Computed values

At the r2SCAN+rVV10 level, As replacing Al (next to 2 Al and 10 Pt) in Pt$_{5}$Al$_{3}$ (Pbam, no. 55) (substituted fraction x = 1/12) shows an electronic density of states near the Fermi level (within about 0.4 eV) of 0.313 states/eV per atom.
At the HSE06 level, Sc$_{10}$Sb$_{3}$As$_{5}$Se$_{2}$ (Pm, no. 6) shows an electronic density of states near the Fermi level (within about 0.4 eV) of 0.223 states/eV per atom and a ΔH$_{mix}$ relative to Sc$_{5}$Sb$_{4}$Se (I4/m) and Sc$_{5}$As$_{4}$Se (I4/m) of 26.23 meV atom⁻¹.